Task: estimate the DFT (r2SCAN) result for a (110) slab of L21 AlFe2Nb (film 6.3 angstroms in thickness) (remark: doubtful).
Answer: work function 4.6 eV

Task: estimate the DFT-PBEsol result for the (11-20) surface of NiAs-type PtSn (P63/mmc) (4.1 Å film).
Answer: DOS near E_F (about ±0.2 eV) 0.543 states/eV per atom

Q: What does hybrid DFT (HSE06) give for Cr at the W position in ordered W0.5Mo0.5Te2 (Cm) (1 of 6 replaced) (remark: doubtful)?
A: The calculated largest energy gap near the Fermi level is 0.859 eV, the calculated highest occupied to lowest unoccupied eigenvalue gap is 0.859 eV, the net magnetic moment of the simulation cell (spin only) is 0.000 μ_B and the maximum spin magnetic moment on a single atom is 3.020 μ_B.

Q: What does DFT-PBE give for a neutral As-on-Ga antisite (site 5 of 5) in Ga5AlPAs5 (Pm) (24-atom cell)?
A: The maximum spin magnetic moment on a single atom is 0.008 μ_B.

Task: estimate the DFT-PBE result for a sheet of TaTe2 (P63/mmc) (3 layers).
Answer: DOS near E_F (about ±0.2 eV) 0.829 states/eV per atom

Task: estimate the DFT-PBEsol result for a (10-10) slab of Al3Ni2Co (P-3m1) (film 10.5 angstroms in thickness).
Answer: DOS near E_F (about ±0.2 eV) 0.648 states/eV per atom

Task: estimate the hybrid DFT (HSE06) result for 3R-MoSSe (R3m).
Answer: calculated minimum direct band gap 2.144 eV

Q: What does PBE+D3(BJ) give for PtSnS2Se2 (P3m1)?
A: The cell length a is 3.694 Å and the lattice parameter c is 11.11 Å.

Q: What does DFT-PBEsol give for TaTiC2 (R-3m)?
A: The cell length a is 3.096 Å, the lattice parameter c is 30.21 Å, the density ρ is 10.04 g cm⁻³, the average nearest-neighbor distance is 2.180 Å and the separation of the closest pair of atoms is 2.160 Å.

Task: estimate the HSE06@PBE result for a (110) slab of ordered Si1.5Ge0.5C (C222_1) (film 4.5 angstroms in thickness) (remark: doubtful: the gap is so narrow that the bands may be crossed or inverted).
Answer: calculated minimum direct band gap 0.376 eV

Task: estimate the SevenNet-l3i5 (machine-learned potential) result for HfSO5 (Pnma).
Answer: ΔE_f -2.3 eV per atom

Task: estimate the DFT (r2SCAN) result for a (010) slab of CoP2 (P2_1/c) (film 11.1 angstroms in thickness).
Answer: ionisation energy 5.3 eV

Task: estimate the DFT (LDA) result for ordered CdS0.25Se0.75 (Pmm2).
Answer: ΔE_f -0.6 eV per atom

Q: What does DFT (LDA) give for the (001) surface of W2MoSi6 (Fmmm) (13.6 Å film)?
A: The DOS near E_F (about ±0.2 eV) is 0.415 states/eV per atom.

Task: estimate the DFT-PBEsol result for Nb at the Ti position (site 1 of 2) in ordered TiSi0.75Ge0.25 (Pmmm) (with 25% niobium).
Answer: cell length a 3.577 Å, b-axis lattice constant 4.408 Å, lattice parameter c 7.536 Å, ⟨d_NN⟩ (dopant site, 12-fold coordination) 2.789 Å and relative change in volume per atom 2.169 %

Task: estimate the HSE06@PBE result for the (11-20) surface of Al2BAs3 (P3m1) (9.5 Å film).
Answer: ionisation energy 5.4 eV

Q: What does DFT-PBEsol give for Fe at the Mg position (site 2 of 2) in ordered Mg0.75Cd0.25O (P4/mmm) (doped at 1 in 12, biaxially strained by -2% in the (001) plane)?
A: The cell length a is 4.308 Å, the lattice parameter c is 4.480 Å, the ⟨d_NN⟩ (dopant site, 6-fold coordination) is 2.210 Å and the relative change in volume per atom is 0.235 %.

Q: What does MACE-MPA-0 (machine-learned potential) give for Al2In10AsPSb10 (P1)?
A: The bulk modulus B is 44 GPa.

Q: What does DFT-PBE give for a (10-10) slab of ordered Hf0.5Zr0.5C (R-3m) (film 5.7 angstroms in thickness) (remark: doubtful: it includes the strain energy of another functional's geometry)?
A: The specific surface energy is 3.8 J m⁻².

Q: What does DFT-PBEsol give for a (10-10) slab of hcp Hf (P6_3/mmc) (film 16.4 angstroms in thickness)?
A: The DOS near E_F (about ±0.2 eV) is 1.051 states/eV per atom.

Q: What does DFT (LDA) give for O at the N position (site 2 of 2) in delta-MoN (P6_3mc) (with 12.5% oxygen)?
A: The DOS near E_F (about ±0.4 eV) is 0.375 states/eV per atom.

Q: What does PBE0@PBE give for tetragonal YOCl?
A: The calculated E_g is 7.5 eV.

Q: What does DFT-PBE give for a (010) slab of ZnCd2S2Se (Imm2) (film 12.2 angstroms in thickness)?
A: The calculated E_g is 1.5 eV.

Task: estimate the MACE-MPA-0 (machine-learned potential) result for Ti4LaPbSrNaO12 (P-42m) (remark: doubtful: the cell and its end members may not have kept one structure).
Answer: mixing enthalpy with respect to P-42m NaSr2LaTi4O12 and P-42m NaPb2LaTi4O12 -2.651 meV atom⁻¹

Q: What does DFT-PBEsol give for ordered Mo0.875W0.125 (Im-3m)?
A: The DOS near E_F (about ±0.4 eV) is 0.640 states/eV per atom.

Q: What does DFT-PBE give for As at the C position (site 4 of 6) in TiSiC2 (P3m1) (1 of 18 replaced)?
A: The cell length a is 3.218 Å, the lattice parameter c is 16.32 Å, the ⟨d_NN⟩ (dopant site, 4-fold coordination) is 2.414 Å and the relative change in volume per atom is 3.244 %.

Q: What does PET-OMat-S (machine-learned potential) give for a (11-20) slab of YBe2N2Br (P-6m2) (film 6.3 angstroms in thickness) (remark: doubtful: the cells may differ in a second way, such as a distortion that only some of them made, so their differences needn't come from the stated change)?
A: The specific surface energy is -0.6 J m⁻².

Task: estimate the DFT (r2SCAN) result for a (010) slab of NiPd2IrGe2 (P2_1/m) (film 7.5 angstroms in thickness).
Answer: DOS near E_F (about ±0.2 eV) 0.452 states/eV per atom

In the lab, undoped SiC (6H) shows a band gap of 3.02 eV (below 5 K).
Q: What does DFT-PBEsol give for a neutral vacant C site in SiC (R3m) (biaxial ε_∥ = +2% on (111), 54 atoms/cell)?
A: The calculated largest energy gap near the Fermi level is 1.343 eV and the calculated highest occupied to lowest unoccupied eigenvalue gap is 0.000 eV.

Q: What does MACE-MPA-0 (machine-learned potential) give for TaNb (Pm-3m)?
A: The shear modulus (VRH average) is 20.13 GPa, the polycrystalline Young's modulus (Hill) is 58.16 GPa, the ΔE_mix vs. Im-3m Nb and Im-3m Ta is -3.788 meV atom⁻¹, the Hill-averaged Poisson ratio is 0.444, the v_L (polycrystal) is 4.016 km s⁻¹ and the polycrystalline transverse sound velocity is 1.272 km s⁻¹.

Task: estimate the PBEsol+D3(BJ) result for TlLuAsCl (R3m).
Answer: directional harmonic mean hole mass ⟨1/m_h*⟩⁻¹ 1.022 m_e

Task: estimate the DFT (r2SCAN) result for a nanosheet of ScBiSe2Te (R3m) (number of layers: 2) (remark: doubtful).
Answer: electron affinity χ 5.9 eV